Calculations on RbAgNb4P2S20 [P1] with r2SCAN+rVV10 yield a mean Bader basin volume (Rb) of 28.7 Å³, a mean Bader basin volume (Ag) of 21.1 Å³, a mean Bader basin volume (Nb) of 12.1 Å³, a mean Bader basin volume (P) of 9.8 Å³ and a mean Bader basin volume (S) of 25.8 Å³. Calculations on CuAgZn3 [Pnma] with r²SCAN yield a mean Bader charge (Cu) of -0.17 e, a mean Bader charge (Ag) of -0.36 e and a mean Bader charge (Zn) of 0.18 e. With r²SCAN, we obtain for Y2InN [Cmcm] (remark: metallic, and in good metals electrons carry most of the heat) a bulk over shear modulus of 1.42, a longitudinal sound speed of 5.36 km/s, a transverse sound speed of 3.23 km/s, a mean sound speed of 3.57 km/s, a Debye temperature of 388 K and a minimum lattice thermal conductivity of 0.88 W/(m K). Calculations on Rb4GeO4 [P21/c] with r²SCAN yield a mean Bader charge (Rb) of 0.83 e, a mean Bader charge (Ge) of 2.32 e and a mean Bader charge (O) of -1.41 e. With r²SCAN, we obtain for Ba2Ir7O18 [P-1] a states at the Fermi level of 0.35 per eV per atom. With r²SCAN, we obtain for Na2LiB5P2O14 [P21/m] a nearest neighbours (B–O) of 1.35 Å, a nearest neighbours (P–O) of 1.49 Å, a nearest neighbours (Li–O) of 1.90 Å and a nearest neighbours (Na–O) of 2.29 Å. Calculations on BaPdF4 [I4/mcm] with r²SCAN yield a shear modulus of 13.8 GPa, a Young's modulus of 38.6 GPa, a Poisson ratio of 0.40, a density of 5.11 g/cm³, a hydrostatic bulk modulus of 61.6 GPa and a universal anisotropy index of 1.3. As measured, it has a density of 5.16 g/cm³ (KBrF4 type, X-ray). With r2SCAN+rVV10, we obtain for Sr2CaS3 [P-3m1] an electron density of states mass of 1.0 m_e, an effective density of conduction states at 300 K of 2.6e+19 per cm³, a distance to the next conduction band of 1.71 eV, a hole mass of 0.93 m_e, a hole density of states mass of 1.4 m_e and an effective density of valence states at 300 K of 4.2e+19 per cm³. Calculations on K5CuSb2 [R-3m] with r2SCAN+rVV10 shifted to the HSE06 gap yield a calculated onset above band gap of 0.50 eV, an onset of direct absorption at 10 per μm of 2.29 eV, a direct absorption at 589 nm of 1.5 per μm and an efficiency of an ideal solar cell 0.5 μm thick by direct absorption of 17.6 %. With r²SCAN, we obtain for La3Y4S8 [C2/m] an elastic constant (C46) of 0.4 GPa. With r²SCAN, we obtain for Au2BiP2 [Cmcm] a reflectance (450 nm) of 47 %, a reflectance (550 nm) of 54 %, a reflectance (633 nm) of 54 % and a reflectance (650 nm) of 55 %. Calculations on AgHgI2 [P-1] with HSE06 yield a calculated band gap of 2.37 eV.